DFT results

formula; symmetry; system; method; remark; result
orthorhombic CsI3 (001) surface; Pnma; t_film = 10.1 Å; r²SCAN+rVV10; -; E_vac − E_VBM 6.16 eV
orthorhombic NbMoCo2Si2; Pmn21; -; r2SCAN; doubtful: it includes the strain energy of another functional's geometry; formation energy from the elements -0.57 eV per atom